SrAg8Ga4 (space group I4/mmm) was studied in DFT (r2SCAN), where its average net Bader charge per Sr atom equals 1.40 e, its average net Bader charge per Ag atom equals -0.21 e and its average net Bader charge per Ga atom equals 0.07 e.

Ti2Ta8Ir (space group C2/m, #12) was studied in DFT (r2SCAN), where its plasma frequency ω_p equals 4.13 eV, its √⟨v_F²⟩ equals 3.24 ×10⁵ m/s, its λ × ρ_0 equals 10.2 ×10⁻¹⁶ Ω m², its minimum unscreened plasma frequency equals 3.73 eV, its Drude plasma energy (maximum over directions) equals 4.71 eV and its ρ × λ (best axis) equals 8.27 ×10⁻¹⁶ Ω m².